InGaZnO4 in the amorphous phase, O atom (bonded to 1 In and 2 Ga; 2.31 Å from the defect) at an O vacancy (charge +2; the missing O was bonded to 1 In, 1 Ga and 1 Zn; nearest metals Zn at 2.0 Å, Ga at 2.3 Å, In at 2.5 Å, Ga at 3.1 Å and Ga at 3.3 Å)
functional: LAK on r2SCAN geometries
remark: such values missed their lab check; a learned potential made the glass
¹⁷O quadrupolar coupling constant C_Q: 5.45 MHz